Simulation summary

Compound	Space group	Functional	Calculated minimum direct energy gap [eV]	Calculated band gap with SOC [eV]
CrSn2O4(PO4)2	P-1	DFT-HSE06	3.61	3.61